First-principles data

- bare tungsten(110), reaction [C5H14NSi]* + AlCl3 → Cl* + [C5H14NSi]AlCl2* at a full inhibitor layer of (dimethylamino)trimethylsilane (bound by SiMe3(NMe2) → SiC5H14N* + ½ H2; 2.0 per nm²), surface cell area 1.48 nm², p = 10 Pa: transition-state theory on r2SCAN+rVV10 (remark: not checked against measurements; a higher saddle may lie on the way; from a constrained structure, not a true saddle; with estimated vibrations) log10(ν / s⁻¹) of the reaction out of the adsorbed state at 250 °C 13.1, lg(k/s⁻¹) for the reaction starting from the adsorbed state, 250 °C -3.2
- bare Ru(0001), reaction [C4H9S]* + Hf(NO3)4 → NO3* + [C4H9S]Hf(NO3)3 at a full inhibitor layer of butanethiol (bound by BuSH → C4H9S* + ½ H2; 5.7 per nm²), 1.57 nm² cell, gas at 10 Pa: transition-state theory on r2SCAN+rVV10 (remark: not checked against measurements; from a constrained structure, not a true saddle; the adsorbed precursor is ionized, so this holds only at about one per cell; with estimated vibrations) log10(ν / s⁻¹) of the reaction out of the adsorbed state at 250 °C 12.0, lg(k/s⁻¹) for the reaction starting from the adsorbed state, 250 °C -25.5